With ωB97M-V//ωB97X-D3(BJ), we obtain for gaseous S(OH)2 (name: dihydroxosulfur) a positive-ion energy change on relaxing from the neutral's geometry of -0.51 eV.
Calculations on gaseous ZrF4(C2H4) (name: (ethylene)tetrafluorozirconium) with ωB97M-V//ωB97X-D3(BJ) yield an E⁺(R<sub>cation</sub>) − E⁺(R<sub>neutral</sub>) for a cation made of weakly interacting fragments of -1.44 eV.
With ωB97M-V//ωB97X-D3(BJ), we obtain for gaseous Ga(PH3) (name: (phosphine)gallium) a positive-ion energy change on relaxing from the neutral's geometry of -0.16 eV and an energy of the optimised anion relative to the vertically formed anion of -0.09 eV.
Calculations on gaseous PtF3 (name: platinum trifluoride) with ωB97M-V//ωB97X-D3(BJ) (remark: a ground state's spin is unsure) yield a positive-ion energy change on relaxing from the neutral's geometry of -0.34 eV.
With ωB97M-V//ωB97X-D3(BJ), we obtain for gaseous RuOBr (name: bromooxoruthenium) (remark: a ground state's spin is unsure; lacks the spin-orbit correction) a positive-ion energy change on relaxing from the neutral's geometry of -0.60 eV.
Calculations on gaseous SiHFClI (name: chlorofluoroiodosilane) with ωB97M-V//ωB97X-D3(BJ) yield a positive-ion energy change on relaxing from the neutral's geometry of -0.38 eV.
Calculations on gaseous Sc(OMe) (name: methoxoscandium) with ωB97M-V//ωB97X-D3(BJ) (remark: not a one-electron transition, so may not be a spectrum's first strong band) yield a positive-ion energy change on relaxing from the neutral's geometry of -0.01 eV.
Calculations on gaseous MoO2(NMe2) (name: (dimethylamido)dioxomolybdenum) with ωB97M-V//ωB97X-D3(BJ) yield a positive-ion energy change on relaxing from the neutral's geometry of -0.32 eV and an energy of the optimised anion relative to the vertically formed anion of -0.14 eV.
With ωB97M-V//ωB97X-D3(BJ), we obtain for gaseous HfF2(NH2) (name: amidodifluorohafnium) a positive-ion energy change on relaxing from the neutral's geometry of -0.24 eV and an energy of the optimised anion relative to the vertically formed anion of 0.01 eV.
Calculations on gaseous WOS (name: oxosulfidotungsten) with ωB97M-V//ωB97X-D3(BJ) (remark: a ground state's spin is unsure; spin-contaminated) yield a positive-ion energy change on relaxing from the neutral's geometry of -0.08 eV and an energy of the optimised anion relative to the vertically formed anion of -0.33 eV.
With ωB97M-V//ωB97X-D3(BJ), we obtain for gaseous MoO2MeCl (name: chloro(methyl)dioxomolybdenum) an E(cation//rearranged cation) − E(cation//neutral) of -2.28 eV and an energy of the optimised anion relative to the vertically formed anion of -0.60 eV.
With ωB97M-V//ωB97X-D3(BJ), we obtain for gaseous WCl5(OMe2) (name: pentachloro(dimethyl ether)tungsten) a positive-ion energy change on relaxing from the neutral's geometry of -0.22 eV and an energy of the optimised anion relative to the vertically formed anion of -0.27 eV.
With ωB97M-V//ωB97X-D3(BJ), we obtain for gaseous WSCl4 (name: tetrachlorosulfidotungsten) a positive-ion energy change on relaxing from the neutral's geometry of -0.84 eV and an energy of the optimised anion relative to the vertically formed anion of -0.21 eV.
With ωB97M-V//ωB97X-D3(BJ), we obtain for gaseous AlMe2(NH3) (name: amminedimethylaluminium) a positive-ion energy change on relaxing from the neutral's geometry of -1.00 eV and an energy of the optimised anion relative to the vertically formed anion of -0.13 eV.
With ωB97M-V//ωB97X-D3(BJ), we obtain for gaseous TeCl(NMe2) (name: chloro(dimethylamido)tellurium) a positive-ion energy change on relaxing from the neutral's geometry of -0.44 eV and an energy of the optimised anion relative to the vertically formed anion of -1.20 eV.
Calculations on gaseous AlH2(tBu) (name: (tert-butyl)dihydridoaluminium) with ωB97M-V//ωB97X-D3(BJ) yield a positive-ion energy change on relaxing from the neutral's geometry of -0.91 eV.
Calculations on gaseous HNMe2 (name: dimethylamine) with ωB97M-V//ωB97X-D3(BJ) yield a positive-ion energy change on relaxing from the neutral's geometry of -0.68 eV.
With ωB97M-V//ωB97X-D3(BJ), we obtain for gaseous Ni(CO)2(SMe2) (name: dicarbonyl(dimethyl sulfide)nickel) a positive-ion energy change on relaxing from the neutral's geometry of -0.62 eV.
Calculations on gaseous MoCl2(NCMe) (name: (acetonitrile)dichloromolybdenum) with ωB97M-V//ωB97X-D3(BJ) yield an E(cation//rearranged cation) − E(cation//neutral) of -1.11 eV.
With ωB97M-V//ωB97X-D3(BJ), we obtain for gaseous PGMEA (name: 1-methoxy-2-propyl acetate) an E(cation//rearranged cation) − E(cation//neutral) of -1.55 eV.
Calculations on gaseous Ta(NtBu)(NH2)2 (name: diamido(tert-butylimido)tantalum) with ωB97M-V//ωB97X-D3(BJ) yield a positive-ion energy change on relaxing from the neutral's geometry of -0.51 eV and an energy of the optimised anion relative to the vertically formed anion of -0.01 eV.
Calculations on gaseous HfCl3(NEt2) (name: trichloro(diethylamido)hafnium) with ωB97M-V//ωB97X-D3(BJ) yield a positive-ion energy change on relaxing from the neutral's geometry of -0.61 eV.
Calculations on gaseous Rh(Me-amd)(C2H4) (name: (N,N'-dimethylacetamidinato)(ethylene)rhodium) with ωB97M-V//ωB97X-D3(BJ) yield a positive-ion energy change on relaxing from the neutral's geometry of -0.36 eV.
Calculations on gaseous RuF(CO)3 (name: tricarbonylfluororuthenium) with ωB97M-V//ωB97X-D3(BJ) yield a positive-ion energy change on relaxing from the neutral's geometry of -1.15 eV and an energy of the optimised anion relative to the vertically formed anion of -0.25 eV.